Simulation summary

According to GGA-PBEsol, a neutral Bᵢ center in Mg₂Au₉Zn (P4/mmm) (24-atom supercell, referenced to the pure elements) has a defect formation enthalpy ΔH_f of 1.77 eV.
According to MACE-MPA-0 (machine-learned potential), AlInCu (Ima2) has a transverse sound velocity v_t of the polycrystalline aggregate of 1.928 km/s and a Debye temperature Θ_D from the average sound velocity of 248.6 K.